DFT results

formula  space group  system  functional  remark  result
tetragonal InCs₂Cl₅  P4/mmm  -  r2SCAN meta-GGA  -  ΔHf -1.90 eV atom⁻¹
orthorhombic ordered Hg₀.₂Cd₀.₈S₀.₆Se₀.₄  Imm2  lattice parameters set to HgZn₄S₃Se₂ values  r2SCAN meta-GGA  -  reciprocal of the direction-averaged inverse hole effective mass 0.271 mₑ
monoclinic C₂H₆Hg₂O₆Se₂  C2/c  under an applied pressure of 6 GPa  rVV10  -  average electron effective mass 0.44 mₑ
hexagonal PbAt₂  P6₃mc  -  HSE06 hybrid DFT  -  calculated minimum direct band gap 2.154 eV
trigonal Sn₃Ni₂Co  P3̄m1  -  r²SCAN+rVV10  -  ΔHf 0.14 eV atom⁻¹
RuCrIr6  P4/mmm  -  GGA-PBEsol  not the ground state  electronic density of states near the Fermi level (within about 0.4 eV) 0.947 states/eV per atom; largest single-site spin moment (m_max) 1.365 μB
rhombohedral YNa₂KCl₆  R3  -  DFT-LDA  -  average electron effective mass 4.20 mₑ
tetragonal Pd₄MnW  P4/mmm  -  AM05  not the ground state  magnetic moment per atom 0.74 μB/atom
tetragonal Li₂GeBr₄  I4/mmm  -  r²SCAN+rVV10  -  a 5.412 Å; length of lattice vector c 13.73 Å; crystal density 3.355 g/cc; avg. NN distance rNN 2.517 Å
oxammite (C₂H₁₀N₂O₅)  -  under an applied pressure of 2 GPa  DD-RSH-CAM  -  calculated band gap 8.03 eV
trigonal Ga₂Sb₂NP₃  P3m1  lattice parameters set to Ga₂Al₂NP₃ values  TASK  -  electronic density of states near the Fermi level (within about 0.2 eV) 0.236 states/eV per atom
Y4Pb3Si5  C2  -  r2SCAN meta-GGA  -  crystal density 6.368 g/cc; avg. NN distance rNN 2.673 Å; a 5.704 Å; lattice parameter b 18.02 Å; length of lattice vector c 5.672 Å; conventional unit cell angle β 91.20 °